Calculated properties

DFT-PBEsol predicts that MgZn3S3Te in Pm has a bulk modulus B0 of 64 GPa.
DFT-PBEsol predicts that MgZnGa in P6̄m2 has a θD from elastic constants of 258.1 K.
DFT-r2SCAN predicts that germanium incorporated on the silicon sublattice (site 6 of 6) in PdSi₃P₂ in P1 (1 of 18 replaced) has a calculated energy gap between occupied and unoccupied states of 0.100 eV.
DFT-PBEsol predicts that a (110) thin film of Sc₂ZnGa (about 9 Å thick, with gold in place of the outermost gallium) has a nearest-neighbor distance averaged over all atoms of 2.795 Å, a vertical distance between the top and bottom atoms of 7.130 Å and a substituent–host nearest-neighbor distance in the film of 2.728 Å.